Calculated properties

## ordered Ga0.25Al0.75P0.25Sb0.75 (space group Pm)
r²SCAN results
lattice constant a: 6.954 Å
lattice constant b: 4.218 Å
lattice constant c: 7.309 Å